Computed values

ordered Ge<sub>1.5</sub>Si<sub>1.5</sub>N<sub>4</sub> (No. 9), substitutional vanadium impurity at the Ge site (site 2 of 3), on 1 of 6 sublattice sites | PBE | largest single-site spin moment (m<sub>max</sub>): 0.894 Bohr magnetons